Calculated properties

cassiterite (tin dioxide), (001) facet, film 4.8 angstroms in thickness by HSE06@PBE -> theoretical energy band gap 2.03 eV; vs experiment: bulk SnO2 (P42/mnm): band gap 3.5 eV (approximate)
RbCl (Pm-3m), (110) surface, 16.5 Å film by PBE -> theoretical energy band gap 4.48 eV; vs experiment: bulk RbCl (NaCl type, Fm-3m): band gap 8.2 eV